Computed values

Task: estimate the LDA result for Nb2NiPt [P4/mmm] (remark: doubtful).
Answer: mean magnitude of the group velocity on the Fermi surface 4.749 10⁵ m/s